Calculated properties

| Crystal | System | Functional | Remark | Ge Bader charge (core-hole state, incl. hole charge) [e] |
|---|---|---|---|---|
| Ge(100)-p(2×2) (clean, buckled dimers) | surface Ge atom (bonded to 3 Ge, and to W of the adsorbate; 0.4 Å below the adsorbate-free surface's top heavy atom; one of 2 alike) beside the adsorbed product of the step WF5* → WF4* + F* (earlier: WF6 dissociates at its bond to F), surface coverage 0.78 nm⁻² | r2SCAN on r2SCAN+rVV10 geometries | the product may have lower forms; less sure, as electrons probably drifted into a level that the hole pulls down | -0.34 |